Crystal  Symmetry  System  Functional  Remark  Local spin population from Voronoi analysis [electrons]
HfO2  Pca21  Si on Hf's site next to Si on Hf's site, charge -1, spin 1/2, about C1 symmetry, nucleus: Hf with 7 O at 2.05 to 2.68 Å, 3.24 Å from the atom with the most spin  r²SCAN on HSE06 geometries  this charge is never the stable one; the electron may be partly the host's own  0.006
4H-SiC  -  C vacancy defect neighboring a substitutional vanadium impurity at the Si site, 4H polytype, charge -2, spin 1/2, on the hexagonal site of C and the quasi-cubic site of Si, about Cs symmetry, nucleus: Si with 3 C at 1.92 to 1.96 Å and 1 V at 2.58 Å, 2.58 Å from the atom with the most spin, mean of 2 alike  r²SCAN on HSE06 geometries  -  -0.042